ordered PbS₀.₇₅Se₀.₇₅Te₀.₅ in P3m1, no. 156 | r²SCAN+rVV10 | E_f: -0.1 eV/atom
GaAlNP in Pmc2₁, no. 26 | PBEsol on HSE06 bands + SOC | one-third of the trace of the electron mobility tensor at room temperature: 731.9 cm²/Vs | hole mobility μ_h at room temperature (averaged over directions): 94.05 cm²/Vs